With transition-state theory on r2SCAN+rVV10, we obtain for the reaction Ru(tmm)(CO)3 → Ru(tmm)(CO)2* + CO* (Ru(tmm)(CO)3 = tricarbonyl(trimethylenemethane)ruthenium) at a full inhibitor layer of (dimethylamino)trimethylsilane (bound by SiMe3(NMe2) → SiC5H14N* + ½ H2; 1.9 per nm²) on bare (0001) face of ruthenium (1.57 nm² supercell, gas pressure 10 Pa) (remark: not checked against measurements; from a constrained structure, not a true saddle; the inhibitors move aside, over an unknown barrier; the top may be a constrained point on the way into the layer; with estimated vibrations) a log10 of the net rate per site in s⁻¹, ignoring competing reactions (150 °C) of -10.4, a log10 of the net rate per site in s⁻¹, ignoring competing reactions (250 °C) of -8.8 and a log10 of the net rate per site in s⁻¹, ignoring competing reactions (350 °C) of -7.6.

With transition-state theory on HSE06-D3(BJ)//r2SCAN+rVV10, we obtain for the reaction ZrCp(NMe2)3 → ZrC11H23N3* (in which the surface's N-Si bond parts; ZrCp(NMe2)3 = (cyclopentadienyl)tris(dimethylamido)zirconium) on amorphous Si3N4 with 4.3 NH2 and 4.3 NH per 100 Å² of surface (1.16 nm² supercell, gas pressure 10 Pa) (remark: r2SCAN+rVV10 missed its lab check on sticking probabilities; its edge-sharing tetrahedra may be unusually reactive; one patch of a glass that a learned potential made; other bonds change too; the slab has a lower form; with estimated vibrations) a log10 of the net rate per site in s⁻¹, ignoring competing reactions (150 °C) of -10.1, a log10 of the net rate per site in s⁻¹, ignoring competing reactions (250 °C) of -9.0, a log10 of the net rate per site in s⁻¹, ignoring competing reactions (350 °C) of -8.2 and a log10 of the net rate per site in s⁻¹, ignoring competing reactions (450 °C) of -7.7.

Calculations on the reaction O-H* + MoO2Cl2 → O-MoO2Cl* + HCl at a full inhibitor layer of butanethiol (bound by BuSH + OH* → C4H9S* + H2O; 4.1 per nm²), less one molecule per cell, on amorphous WO3 with an OH density of 4.1 nm⁻², as a model of native W oxide (1.46 nm² supercell, gas pressure 10 Pa) with transition-state theory on r2SCAN+rVV10 (remark: not checked against measurements; one patch of a glass that a learned potential made; with estimated vibrations) yield a log10 of the net rate per site in s⁻¹, ignoring competing reactions (250 °C) of -3.8, a log10 of the net rate per site in s⁻¹, ignoring competing reactions (400 °C) of -3.2 and a log10 of the net rate per site in s⁻¹, ignoring competing reactions (550 °C) of -2.7.

With transition-state theory on rev-vdW-DF2//r2SCAN+rVV10, we obtain for the reaction Cl* + Si2H6 → H* + SiH2(SiH3)Cl on Si(100)-2×1:Cl, with a single Cl on every dimer atom (1.18 nm² supercell, gas pressure 10 Pa) (remark: this method missed its lab check on sticking probabilities; a lower, reacted state exists) a log10 of the net rate per site in s⁻¹, ignoring competing reactions (150 °C) of -14.8, a log10 of the net rate per site in s⁻¹, ignoring competing reactions (250 °C) of -11.9, a log10 of the net rate per site in s⁻¹, ignoring competing reactions (350 °C) of -9.9 and a log10 of the net rate per site in s⁻¹, ignoring competing reactions (450 °C) of -8.4.

Calculations on the reaction GaMe3 → C3H8Ga* + H* (by C-H scission, with the H going to the surface's N; GaMe3 = trimethylgallium) on bare (100) face of TiN (1.16 nm² supercell, gas pressure 10 Pa) with transition-state theory on r2SCAN+rVV10 (remark: this method missed its lab check on sticking probabilities; the product can fall back, so it assumes a further step that takes 1 s; with estimated vibrations) yield a log10 of the net rate per site in s⁻¹, ignoring competing reactions (150 °C) of -14.7, a log10 of the net rate per site in s⁻¹, ignoring competing reactions (250 °C) of -12.5, a log10 of the net rate per site in s⁻¹, ignoring competing reactions (350 °C) of -12.8 and a log10 of the net rate per site in s⁻¹, ignoring competing reactions (450 °C) of -13.0.

With transition-state theory on rev-vdW-DF2//r2SCAN+rVV10, we obtain for the reaction Mo(NtBu)2(NMe2)2 → Mo(NtBu)2(NMe2)* + NMe2* (Mo(NtBu)2(NMe2)2 = bis(tert-butylimido)bis(dimethylamido)molybdenum) on bare (110) face of molybdenum (1.54 nm² supercell, gas pressure 10 Pa) (remark: this method missed its lab check on sticking probabilities; with estimated vibrations) a log10 of the net rate per site in s⁻¹, ignoring competing reactions (150 °C) of 4.1, a log10 of the net rate per site in s⁻¹, ignoring competing reactions (250 °C) of 4.1, a log10 of the net rate per site in s⁻¹, ignoring competing reactions (350 °C) of 3.9 and a log10 of the net rate per site in s⁻¹, ignoring competing reactions (450 °C) of 3.7.

Calculations on the reaction MoO2Cl2 → MoO2Cl* + Cl* at a full inhibitor layer of acetic acid (bound by AcOH → C2H3O2* + ½ H2; 7.4 per nm²) on bare (110) face of tungsten (1.48 nm² supercell, gas pressure 10 Pa) with transition-state theory on rev-vdW-DF2//r2SCAN+rVV10 (remark: not checked against measurements; from a constrained structure, not a true saddle; the adsorbed precursor is ionized, so this holds only at about one per cell; the inhibitors move aside, over an unknown barrier; the product can fall back, so it assumes a further step that takes 1 s; with estimated vibrations) yield a log10 of the net rate per site in s⁻¹, ignoring competing reactions (250 °C) of -21.0, a log10 of the net rate per site in s⁻¹, ignoring competing reactions (400 °C) of -19.5 and a log10 of the net rate per site in s⁻¹, ignoring competing reactions (550 °C) of -18.5.

With transition-state theory on HSE06-D3(BJ)//r2SCAN+rVV10, we obtain for the reaction [C6H5S]* + MoCl5 → Cl* + [C6H5S]MoCl4 at a full inhibitor layer of benzenethiol (bound by PhSH + OH* → C6H5S* + H2O; 2.7 per nm²), less one molecule per cell, on a-Al2O3 slab with 7.2 surface OH per nm² (1.11 nm² supercell, gas pressure 10 Pa) (remark: not checked against measurements; an unconfirmed saddle; one patch of a glass that a learned potential made; the slab has a lower form; with estimated vibrations) a log10 of the net rate per site in s⁻¹, ignoring competing reactions (250 °C) of 4.1, a log10 of the net rate per site in s⁻¹, ignoring competing reactions (400 °C) of 4.1 and a log10 of the net rate per site in s⁻¹, ignoring competing reactions (550 °C) of 3.7.

Calculations on the reaction O-H* + Ru(C6H6)(chd) → O-Ru(chd)(C6H6·H)* (Ru(C6H6)(chd) = (benzene)(1,3-cyclohexadiene)ruthenium) on a-SiO2 slab with 4.1 surface OH per nm² (1.45 nm² supercell, gas pressure 10 Pa) with transition-state theory on r2SCAN+rVV10 (remark: this method missed its lab check on sticking probabilities; a lower path may exist; one patch of a glass that a learned potential made; the product can fall back, so it assumes a further step that takes 1 s; the slab has a lower form; with estimated vibrations) yield a log10 of the net rate per site in s⁻¹, ignoring competing reactions (150 °C) of -13.9, a log10 of the net rate per site in s⁻¹, ignoring competing reactions (250 °C) of -14.2, a log10 of the net rate per site in s⁻¹, ignoring competing reactions (350 °C) of -14.3 and a log10 of the net rate per site in s⁻¹, ignoring competing reactions (450 °C) of -14.5.

With transition-state theory on rev-vdW-DF2//r2SCAN+rVV10, we obtain for the reaction HfCp(NMe2)3 → C11H22HfN3* + H* (by C-H scission; HfCp(NMe2)3 = (cyclopentadienyl)tris(dimethylamido)hafnium) at a full inhibitor layer of ethanol (bound by EtOH → C2H5O* + ½ H2; 4.7 per nm²) on bare (111) face of copper (1.48 nm² supercell, gas pressure 10 Pa) (remark: not checked against measurements; a product has no bond to the surface, and might desorb; assumes that the H is carried off; the inhibitors move aside, over an unknown barrier; with estimated vibrations) a log10 of the net rate per site in s⁻¹, ignoring competing reactions (150 °C) of -12.0, a log10 of the net rate per site in s⁻¹, ignoring competing reactions (250 °C) of -10.2 and a log10 of the net rate per site in s⁻¹, ignoring competing reactions (350 °C) of -9.0.

With transition-state theory on rev-vdW-DF2//r2SCAN+rVV10, we obtain for the reaction Ru(tmm)(CO)3 → Ru(tmm)(CO)2* + CO* (Ru(tmm)(CO)3 = tricarbonyl(trimethylenemethane)ruthenium) at a full inhibitor layer of aniline (bound by aniline → C6H6N* + ½ H2; 2.0 per nm²) on bare (0001) face of cobalt (1.47 nm² supercell, gas pressure 10 Pa) (remark: not checked against measurements; from a constrained structure, not a true saddle; the inhibitors move aside, over an unknown barrier; the top may be a constrained point on the way into the layer; with estimated vibrations) a log10 of the net rate per site in s⁻¹, ignoring competing reactions (150 °C) of -5.3, a log10 of the net rate per site in s⁻¹, ignoring competing reactions (250 °C) of -4.6 and a log10 of the net rate per site in s⁻¹, ignoring competing reactions (350 °C) of -4.1.

With transition-state theory on rev-vdW-DF2//r2SCAN+rVV10, we obtain for the reaction [C6H5N]H* + Hf(NMe2)4 → [C6H5N]Hf(NMe2)3* + HNMe2 (Hf(NMe2)4 = tetrakis(dimethylamido)hafnium) at a full inhibitor layer of aniline (bound by aniline + OH* → C6H6N* + H2O; 3.9 per nm²), less one molecule per cell, on a-Ta2O5 slab with 4.7 surface OH per nm² (1.27 nm² supercell, gas pressure 10 Pa) (remark: not checked against measurements; from a constrained structure, not a true saddle; one patch of a glass that a learned potential made; the slab has a lower form; the true top may be higher; with estimated vibrations) a log10 of the net rate per site in s⁻¹, ignoring competing reactions (150 °C) of -10.3, a log10 of the net rate per site in s⁻¹, ignoring competing reactions (250 °C) of -9.6 and a log10 of the net rate per site in s⁻¹, ignoring competing reactions (350 °C) of -9.1.

With transition-state theory on rev-vdW-DF2//r2SCAN+rVV10, we obtain for the reaction O-H* + Hf(OtBu)4 → O-Hf(OtBu)3* + tBuOH (Hf(OtBu)4 = tetrakis(tert-butoxo)hafnium) at a full inhibitor layer of (dimethylamino)trimethylsilane (bound by SiMe3(NMe2) + H* → SiC3H9* + C2H7N; 2.5 per nm²), less one molecule per cell, on a-HfO2 slab with 6.7 surface OH per nm² (1.19 nm² supercell, gas pressure 10 Pa) (remark: not checked against measurements; crowded by its periodic images; one patch of a glass that a learned potential made; with estimated vibrations) a log10 of the net rate per site in s⁻¹, ignoring competing reactions (150 °C) of -13.7, a log10 of the net rate per site in s⁻¹, ignoring competing reactions (250 °C) of -12.4 and a log10 of the net rate per site in s⁻¹, ignoring competing reactions (350 °C) of -11.5.

With transition-state theory on HSE06-D3(BJ)//r2SCAN+rVV10, we obtain for the reaction C6H6N* + H2O → aniline + OH* at a full inhibitor layer of aniline (bound by aniline + OH* → C6H6N* + H2O; 2.7 per nm²) on amorphous MoO3 with 4.1 OH per nm² (a model of molybdenum's native oxide) (1.46 nm² cell, gas at 10 Pa) (remark: r2SCAN+rVV10 missed its lab check on layers' densities and losses; from a constrained structure, not a true saddle; one patch of a glass that a learned potential made; with estimated vibrations) a log10 of the net rate per site in s⁻¹, ignoring competing reactions (150 °C) of -4.1, a log10 of the net rate per site in s⁻¹, ignoring competing reactions (250 °C) of -2.7, a log10 of the net rate per site in s⁻¹, ignoring competing reactions (350 °C) of -1.7 and a log10 of the net rate per site in s⁻¹, ignoring competing reactions (450 °C) of -1.0.

Calculations on the reaction OH* + BuPO3H2 → O2P(OH)Bu* + H2O (BuPO3H2 = butylphosphonic acid) on hydroxylated (-111) surface of monoclinic ZrO2, with 4.5 bridging OH groups per nm² (1.33 nm² supercell, gas pressure 10 Pa) with transition-state theory on rev-vdW-DF2//r2SCAN+rVV10 (remark: this method missed its lab check on sticking probabilities; an upper limit; includes a rearrangement of the surface; no saddle was found; with estimated vibrations) yield a log10 of the net rate per site in s⁻¹, ignoring competing reactions (150 °C) of 4.3, a log10 of the net rate per site in s⁻¹, ignoring competing reactions (250 °C) of 4.3, a log10 of the net rate per site in s⁻¹, ignoring competing reactions (350 °C) of 4.3 and a log10 of the net rate per site in s⁻¹, ignoring competing reactions (450 °C) of 4.2.

With transition-state theory on r2SCAN+rVV10, we obtain for the reaction N-H* + Mo(MeCp)(CO)2(NO) → N-Mo(CO)2(NO)* + MeCpH (Mo(MeCp)(CO)2(NO) = dicarbonyl(methylcyclopentadienyl)(nitrosyl)molybdenum) on AlN(0001), with NH2 on three in four of the top Al atoms and NH3 on the rest (1.00 nm² cell, gas at 10 Pa) (remark: this method missed its lab check on sticking probabilities; a higher saddle may lie on the way; the polar slab has an unscreened field; with estimated vibrations) a log10 of the net rate per site in s⁻¹, ignoring competing reactions (150 °C) of -28.0, a log10 of the net rate per site in s⁻¹, ignoring competing reactions (250 °C) of -22.9, a log10 of the net rate per site in s⁻¹, ignoring competing reactions (350 °C) of -19.3 and a log10 of the net rate per site in s⁻¹, ignoring competing reactions (450 °C) of -16.8.

With transition-state theory on rev-vdW-DF2//r2SCAN+rVV10, we obtain for the reaction O-H* + HfCl4 → O-HfCl3* + HCl at a full inhibitor layer of ethanol (bound by EtOH + OH* → C2H5O* + H2O; 5.6 per nm²), less one molecule per cell, on native copper oxide modeled as Cu2O(100) with 5.6 bridging OH nm⁻² (1.43 nm² supercell, gas pressure 10 Pa) (remark: not checked against measurements; with estimated vibrations) a log10 of the net rate per site in s⁻¹, ignoring competing reactions (150 °C) of -1.9, a log10 of the net rate per site in s⁻¹, ignoring competing reactions (250 °C) of -1.7 and a log10 of the net rate per site in s⁻¹, ignoring competing reactions (350 °C) of -1.4.

With transition-state theory on HSE06-D3(BJ)//r2SCAN+rVV10, we obtain for the reaction Ge2H6 → GeH3* + GeH3* on Ge(100)-2×1:H, with a single H on every dimer atom (1.28 nm² supercell, gas pressure 10 Pa) (remark: r2SCAN+rVV10 missed its lab check on sticking probabilities; with estimated vibrations) a log10 of the net rate per site in s⁻¹, ignoring competing reactions (150 °C) of -24.6, a log10 of the net rate per site in s⁻¹, ignoring competing reactions (250 °C) of -19.8, a log10 of the net rate per site in s⁻¹, ignoring competing reactions (350 °C) of -16.5 and a log10 of the net rate per site in s⁻¹, ignoring competing reactions (450 °C) of -14.1.